1. MoBeB in P63/mmc: LDA shear modulus 222 GPa, Young's modulus 527 GPa
2. La3ThO6I in C2/m: r²SCAN volume 20.7 Å³/atom
3. Mg3Pt6Ga2Pb in I4/mmm: r²SCAN net magnetic moment 0.00 μB/atom
4. Co2NiSn3 (0001) surface in P6/mmm: r²SCAN (remark: on the Ni3Sn side of (0001), nearest to Ni) barrier to splitting adsorbed H2S in r2SCAN 0.12 eV, transition-state energy for splitting H2S in r2SCAN -0.08 eV
5. Zr3TiWMnGe3 (001) surface in Immm: r²SCAN work function 3.23 eV
6. LiCaYMoO6 in Pc: r²SCAN formation energy -2.90 eV/atom
7. LuScC in R3, dilute O solute: r²SCAN heat of solution of O on C's site -7.25 eV, heat of solution of O on C's site at saturation -0.40 eV, change of volume by one atom of O on C's site -6.6 Å³
8. HgFe2O4 in Fd-3m: r²SCAN+U volume 12.2 Å³/atom
9. K4CuCl5 in P2/c: r²SCAN formation energy -1.89 eV/atom
10. Pd7PtIn2Al2 in Pmm2, (100) surface: r²SCAN+rVV10 surface energy 1.80 J/m2
11. CuAt in F-43m: r²SCAN+rVV10 formation energy 0.04 eV/atom
12. YAl3N4 (10-1) surface in Cm: r²SCAN+rVV10 surface energy 1.61 J/m2